DFT results

| Formula | Space group | System | Theory | Remark | Substitution energy [eV] |
|---|---|---|---|---|---|
| L10 CoPt | P4/mmm | Mn incorporated on the Pt sublattice, 1 in 16 | PET-OMat-S (machine-learned potential) | - | 0.10 |
| mercury polonide | P3₁21 | Cu incorporated on the Hg sublattice, 1 in 12 | r²SCAN | - | 0.74 |
| indium mononitride | - | P incorporated on the In sublattice, 1 in 24 | PBEsol | - | -0.38 |
| D022 TaPd3 | I4/mmm | Fe substituting for Pd (site 1 of 2), 1 in 27 | PBEsol | - | 1.07 |
| Cd3 Hg2 Se4 Te1 | P1 | Zn incorporated on the Hg sublattice (next to 2 Se and 2 Te), 1 in 6 | r2SCAN+D3(BJ) | - | -0.98 |
| PdCu3N | Pm-3m | S substituting for N, 1 in 8 | PET-OMAD-S (machine-learned potential) | - | 0.99 |
| CsKSb3 | Fmmm | Rb substituting for K, 1 in 6 | r²SCAN | - | -0.05 |
| Cd7 Hg1 Se7 Te1 | P3m1 | Ga incorporated on the Cd sublattice (site 1 of 7), 1 in 21 | r²SCAN | - | 0.96 |
| Sr-Pt-Ga-Al compound SrPt₂GaAl | I-4m2 | Ni incorporated on the Pt sublattice, 1 in 10 | r²SCAN | - | 1.62 |
| Nb-Ru-Al compound NbRu₃Al₂ | P4/mmm | Zn incorporated on the Al sublattice, 1 in 8 | HSE06 | doubtful | 1.82 |
| InNbO4 | P2/c | P substituting for In, 1 in 4 | PBEsol | - | 1.52 |
| S6 Se1 Sn4 Te1 | P3m1 | Sb incorporated on the Sn sublattice (site 4 of 4), 1 in 16 | PET-OMAD-S (machine-learned potential) | doubtful: it includes the strain energy of another functional's geometry | 0.90 |
| magnesium mercury zinc telluride (Mg₃HgZn₄Te₈) | P3m1 | In incorporated on the Zn sublattice (site 1 of 4), 1 in 12 | r2SCAN+D3(BJ)-ATM | doubtful | 0.96 |
| Fe-Co compound Fe₂Co | P-3m1 | Ga incorporated on the Co sublattice, 1 in 9 | PBEsol | - | -0.63 |
| CrAs2 | Pnn2 | Ge substituting for As, 1 in 24 | HSE06 | doubtful: it includes the strain energy of another functional's geometry | 0.86 |
| diplatinum silicide | P31m | Fe incorporated on the Pt sublattice (11-fold site), 1 in 18 | r²SCAN | - | 0.57 |
| Ba2WInO6 | Fm-3m | Cs substituting for Ba, 1 in 8 | BLYP | doubtful: it includes the strain energy of another functional's geometry | 1.62 |
| W-Mo-Pt compound W₂Mo₇Pt₃ | Pm | Hf incorporated on the Mo sublattice (site 3 of 4), 1 in 14 | PET-MAD-S 1.6 (machine-learned potential) | - | -1.26 |
| silver sesquioxide | Fdd2 | Ir incorporated on the Ag sublattice, 1 in 12 | optB88-vdW | doubtful: it includes the strain energy of another functional's geometry | -2.51 |
| V-Co compound V₃Co | Pm-3n | Bi incorporated on the vanadium sublattice, 1 in 24 | r²SCAN | - | 2.37 |
| C11b Cr₂Al | - | vanadium incorporated on the Al sublattice, 1 in 9 | r2SCAN+rVV10 | doubtful: it includes the strain energy of another functional's geometry | 0.21 |
| anti-bixbyite trizinc dinitride | - | Cu incorporated on the Zn sublattice, 1 in 24 | r2SCAN+D4 | doubtful: it includes the strain energy of another functional's geometry | 1.74 |
| Mg-Ga compound Mg₂Ga | P6₃/mmc | In incorporated on the Mg sublattice, 1 in 36 | BLYP | doubtful: it includes the strain energy of another functional's geometry | 0.09 |
| sodium calcium vanadium oxide (NaCaVO₄) | Cmcm | Mo incorporated on the vanadium sublattice, 1 in 4 | LDA | doubtful: it includes the strain energy of another functional's geometry | 3.55 |